Formula & Space group & Case & Functional & Remark & Result \\
\hline
Pt$_{5}$Ni (10-10) surface & #189 & film 12.2 angstroms in thickness & HISS & doubtful & work function φ 5.00 eV \\
ZnSb$_{2}$ (001) surface & #96 & film 10.5 angstroms in thickness & GGA-PBEsol & - & electron affinity χ 3.71 eV \\
Rb$_{2}$TcCl$_{6}$ & #225 & neutral vacant technetium site, cell size N$_{atoms}$ = 36 & HLE17 & - & density of states within about 0.4 eV of the Fermi energy 0.918 states/eV per atom \\
Ti$_{2}$VO$_{6}$ (001) surface & #58 & film 12.4 angstroms in thickness & r²SCAN & - & net magnetization 0.11 μB/atom \\
Sr$_{2}$Zn$_{3}$InGe$_{4}$ & #115 & - & HSE06 & - & density of states within about 0.4 eV of the Fermi energy 0.160 states/eV per atom \\
PdPtCu$_{2}$ & #123 & - & r²SCAN & doubtful: the cell and its end members may not have kept one structure & mixing enthalpy with respect to Pm-3m PdCu and Pm-3m PtCu -14.27 meV/atom \\
Ni$_{8}$SnAs$_{2}$ (001) surface & #2 & film 12.0 angstroms in thickness & PET-OMat-S (machine-learned potential) & - & surface formation energy 1.39 J/m^2 \\
Li$_{2}$BaO$_{2}$ & #164 & - & GGA-PBEsol & - & VRH shear modulus G 26.27 GPa; Young's modulus E in the Hill approximation 70.00 GPa; elastic stiffness coefficient c$_{11}$ 87.18 GPa; elastic stiffness coefficient c$_{12}$ 48.49 GPa; elastic stiffness coefficient c$_{13}$ 53.73 GPa; elastic stiffness coefficient c$_{33}$ 169.3 GPa \\
NbMoS$_{3}$Se & #8 & bismuth substitutional on selenium (next to 3 Mo), 1 in every 6 substituted & LDA & doubtful & net spin magnetic moment per cell 0.001 μ_B \\
FrRb2Ag3Sb2 & R-3m & - & r2SCAN-L & - & calculated widest gap in the density of states around E$_{F}$ 1.356 eV; calculated E$_{LUMO}$ − E$_{HOMO}$ 1.356 eV \\
SrCaAuAl (010) surface & #38 & film 6.5 angstroms in thickness & BLYP & doubtful: it includes the strain energy of another functional's geometry & surface formation energy 0.63 J/m^2 \\
V4SiSb2 & C2/c & - & r²SCAN & - & unit-cell edge length a 10.90 Å; b-axis lattice constant 9.856 Å; unit-cell edge length c 4.648 Å \\
FeCo2Ni4 & R3m & (11-20) surface, 4.9 Å film & GGA-PBEsol & - & density of states within about 0.2 eV of the Fermi energy 1.300 states/eV per atom; spin polarization P close to the Fermi level -73.56 %; largest single-site spin moment (m$_{max}$) 2.973 μ_B \\
TaSn$_{2}$ (101) surface & #140 & film 8.6 angstroms in thickness & rVV10 & - & density of states within about 0.2 eV of the Fermi energy 0.554 states/eV per atom \\
YRuSi & P4/nmm & neutral Y-on-Ru antisite, 24-atom cell & r²SCAN & - & density of states within about 0.4 eV of the Fermi energy 0.625 states/eV per atom \\
Nb$_{4}$InTe$_{4}$Se$_{4}$ & #216 & neutral vacant niobium site, cell size N$_{atoms}$ = 52 & r²SCAN & - & average outward displacement of the defect's nearest neighbors 0.065 Å; maximum atomic displacement in the host lattice 0.157 Å \\
Zr$_{3}$RhCu$_{2}$Al$_{3}$ & #157 & neutral vacant zirconium site, 27-atom supercell, referenced to the pure elements & PET-OMAD-S (machine-learned potential) & - & defect formation energy 3.29 eV \\
LaPt$_{4}$CuGa$_{2}$ & #166 & - & GGA-PBEsol & - & B$_{0}$ 146 GPa \\
Ir4Rh5Ni & P4/mmm & (110) surface, 7.6 Å film & r²SCAN & - & surface formation energy 2.89 J/m^2 \\
CaY$_{3}$ & - & (0001) film, ~11 Å slab cut parallel to {0001} of the hexagonal parent structure, with Sr occupying the outermost Ca sites & r²SCAN & - & work function φ 3.18 eV \\
Zr$_{5}$ZnSn$_{3}$ & #193 & - & r²SCAN & - & density of states within about 0.4 eV of the Fermi energy 0.684 states/eV per atom \\
TiTa$_{3}$NbC$_{5}$ & #8 & neutral vacant carbon site (next to 1 Nb and 5 Ta), 30-atom supercell, referenced to the pure elements & PET-OMat-S (machine-learned potential) & - & defect formation energy 0.33 eV \\
ordered Mg$_{0.5}$Zn$_{0.5}$Ga$_{3}$ & #123 & tin substitutional on gallium (next to 8 Ga, 2 Mg and 2 Zn), 1 in every 24 substituted & HSE06 & doubtful & substitution energy 0.31 eV \\
Ni$_{4}$CuRhAl$_{8}$ & #65 & - & GGA-PBEsol & - & density of states within about 0.4 eV of the Fermi energy 0.706 states/eV per atom; VRH shear modulus G 52.10 GPa; Young's modulus E in the Hill approximation 136.1 GPa; max. Γ phonon freq. (computed cell) 362.2 1/cm; mixing enthalpy with respect to I4/mmm Ni$_{2}$CuAl$_{4}$ and I4/mmm Ni$_{2}$RhAl$_{4}$ 16.38 meV/atom; ν (Hill average) 0.306 \\
Zn$_{2}$GeTe$_{4}$ (101) surface & #121 & film 21.3 angstroms in thickness & HSE06 & - & electron affinity χ 4.14 eV \\
Y$_{2}$CuO$_{4}$ (110) surface & #64 & film 7.4 angstroms in thickness & GGA-PBEsol & - & surface formation energy 1.62 J/m^2 \\
Sc$_{4}$Ga$_{3}$Si & #25 & - & r²SCAN & - & density of states within about 0.4 eV of the Fermi energy 0.663 states/eV per atom \\
La$_{5}$Pd$_{2}$Al & #69 & indium substitutional on aluminum, 1 in every 4 substituted & GGA-PBEsol & - & density of states within about 0.4 eV of the Fermi energy 1.188 states/eV per atom \\
Nb$_{6}$VPt & #139 & - & PBEsol+DMFT & - & max. long-lived d moment (PM state) 0.363 μ_B; max. instantaneous d moment 1.912 μ_B \\
rock-salt ZrN & Fm-3m & Cr substituting for Zr, 12.5% Cr & r²SCAN & - & density of states within about 0.4 eV of the Fermi energy 0.395 states/eV per atom; spin polarization P close to the Fermi level 14.13 %; net spin magnetic moment per cell 2.323 μ_B; largest single-site spin moment (m$_{max}$) 2.388 μ_B \\
HfZrTiS6 & P3m1 & S-site P (PS) (site 1 of 6), substituted fraction x = 1/24 & HSE06+D3(BJ) & - & calculated E$_{LUMO}$ − E$_{HOMO}$ 0.000 eV \\
NiTi (010) surface & #62 & film 6.1 angstroms in thickness & mBEEF & - & density of states within about 0.2 eV of the Fermi energy 1.251 states/eV per atom \\